At the MACE-MPA-0 (machine-learned potential) level, Gd4RhIn [F-43m] shows a bulk modulus K of 59 GPa.
At the DFT-PBEsol level, the calcium hafnium nitride CaHfN₂ [R3̄m] shows a bulk modulus K of 183 GPa.
At the MACE-MPA-0 (machine-learned potential) level, SrCa2Cr3Ni3P6 [F222] shows a bulk modulus K of 63 GPa.
At the GFN1-xTB (tight binding) level, Ga₄Al₂P₃As₃ [P4̄m2] shows a bulk modulus K of 58 GPa.
According to DFT-HSE06, ZrNiGe half-Heusler has a bulk modulus K of 152 GPa.
According to DFT-r2SCAN, Sn4S7O [R3m] has a bulk modulus K of 51 GPa.
At the DFT-r2SCAN level, AgZnCdGaTe₄ [Pm] shows a bulk modulus K of 43 GPa.
At the MACE-MPA-0 (machine-learned potential) level, the scandium copper oxide Sc₃CuO [Cmcm] shows a bulk modulus K of 98 GPa.
At the PET-OMAD-S (machine-learned potential) level, ordered W₁.₅Mo₀.₅TaAl [Pm] shows a bulk modulus K of 216 GPa.
At the DFT-PBEsol level, the rubidium potassium niobium oxide RbK₂Nb₃O₉ [P3m1] shows a bulk modulus K of 122 GPa.
At the PET-OMat-S (machine-learned potential) level, Sc₃Rh₂Ag intermetallic [P4/mmm] shows a bulk modulus K of 108 GPa.
According to MACE-MPA-0 (machine-learned potential), NbPt6Ni2 [C2/m] has a bulk modulus K of 242 GPa.
According to EAM (force field), Ag₂Cu₃ intermetallic [P4/nmm] (remark: doubtful: it relaxed to a cell whose proportions differ from the given one's by over 8%) has a bulk modulus K of 124 GPa.
At the DFT-r2SCAN level, the silver aluminum telluride AgAlTe₂ [P4̄m2] shows a bulk modulus K of 48 GPa.
At the r2SCAN+D3(BJ) level, the molybdenum niobium vanadium selenide Mo₂NbVSe₈ [Pmm2] shows a bulk modulus K of 48 GPa.
According to DFT-PBEsol, Ba₅ZnIn₂ intermetallic [Pbam] has a bulk modulus K of 19 GPa.
According to DFT-PBEsol, VW3 [Immm] has a bulk modulus K of 295 GPa.
At the DFT-PBEsol level, Y₄SnC₂Bi [P6̄m2] shows a bulk modulus K of 84 GPa.
According to PET-OMat-S (machine-learned potential), Mn2Fe4CoNi2Pd3 [Pmm2] has a bulk modulus K of 152 GPa.
At the PET-MAD-S 1.6 (machine-learned potential) level, ordered Mg₀.₄Hg₀.₂Zn₀.₄Se [I4̄m2] shows a bulk modulus K of 52 GPa.
At the MACE-MPA-0+D3(BJ) (machine-learned potential) level, In₄AlGaTe₂Se₄ [Cm] shows a bulk modulus K of 28 GPa.
At the PET-MAD-S 1.6+D3(BJ) (machine-learned potential) level, Cs2Tl3Br5 [C2/m] shows a bulk modulus K of 15 GPa.
At the HSE03 level, Ti₃V₃Pt₂ intermetallic [R32] shows a bulk modulus K of 209 GPa.
According to PET-OMat-S (machine-learned potential), ordered Hf₀.₂₅Zr₀.₇₅CoZn [Cm] has a bulk modulus K of 135 GPa.